Calculated properties

formula, space group, case, theory, remark, result
fluorite-type nickel disilicide (111) surface, -, thickness t = 15.6 Å, DFT-LDA, -, DOS within ~0.2 eV of E_F 0.323 states/eV per atom
NiAuSn8 (010) surface, C222, thickness t = 5.8 Å, DFT-LDA, doubtful, DOS within ~0.2 eV of E_F 0.193 states/eV per atom
HfPtGe2 (100) surface, Pmn21, thickness t = 7.6 Å, DFT-LDA, -, DOS within ~0.2 eV of E_F 0.556 states/eV per atom
Cr2CoAl, F-43m, -, GGA-PBE, doubtful, DOS within ~0.2 eV of E_F 0.837 states/eV per atom; mean Fermi velocity ⟨v_F⟩ 1.633 10⁵ m/s
B20 RhSn (001) surface, -, thickness t = 7.6 Å, DFT-LDA, -, DOS within ~0.2 eV of E_F 0.594 states/eV per atom
HfTiGe2, Amm2, -, GGA-PBEsol, -, DOS within ~0.2 eV of E_F 0.463 states/eV per atom; mean Fermi velocity ⟨v_F⟩ 3.910 10⁵ m/s
BaPd2SbBi (010) surface, Pmm2, thickness t = 7.3 Å, GGA-PBEsol, -, DOS within ~0.2 eV of E_F 0.816 states/eV per atom
Ti3S4 (0001) surface, P63/m, thickness t = 5.0 Å, GGA-PBEsol, -, DOS within ~0.2 eV of E_F 0.917 states/eV per atom